{"compound": "amorphous indium gallium oxide with an atomic In:Ga ratio of 1:2", "system": "O atom (neighbours Ga at 1.79 Å (which has 4 O), Ga at 1.97 Å (5 O), In at 2.11 Å (6 O)), quenched, defect-free, sample ID 7, 1 eV broadening applied, energy calibrant: measured ZnO peak", "method": "LAK with a full core hole on r²SCAN geometries", "remark": "not checked against measurements; a learned potential made the glass", "O K-edge XAS peak cross-section (1st of 4 peaks) [Mb]": 1.14, "cross section at the 2nd of 4 maxima in the O K-edge NEXAFS [Mb]": 0.89, "σ_abs at the 3rd of 4 O K-edge peaks [Mb]": 0.68, "σ_abs at the 4th of 4 O K-edge maxima [Mb]": 0.42}